HSE06 + SOC predicts that RbSb₂ in C2/m has an intrinsic thermopower at 600 K of -226 μV K⁻¹ and an intrinsic thermopower at 900 K of -160 μV K⁻¹. r2SCAN + SOC predicts that S₃SnSr₂ in Immm has an intrinsic thermopower at 900 K of -282 μV K⁻¹.